DFT results

glassy InGaZnO4, In atom (bonded to 5 O; 2.63 Å from the defect) at an O vacancy holding two H (charge 0; as one H on metal and a hydroxyl; the missing O was bonded to 3 In; nearest metals In at 2.0 Å, In at 2.1 Å, In at 2.3 Å, Zn at 3.0 Å and Zn at 3.2 Å) | r2SCAN (remark: not checked against measurements; a learned potential made the glass; it may ionize in a larger cell; includes a lasting rearrangement of the glass; with the core hole its sign may differ) | initial-state In 1s binding-energy shift (relative to its element's mean in the defect-free film) 0.36 eV | initial-state In 1s binding-energy shift (relative to the same atom without the defect) 0.10 eV